1. gaseous AsF4, name: arsenic tetrafluoride: G0W0@ωB97X-D3(BJ)//ωB97X-D3(BJ) (remark: not checked against measurements) binding energy of occupied level 13 (counted from the highest, with levels of like energy grouped) 39.1 eV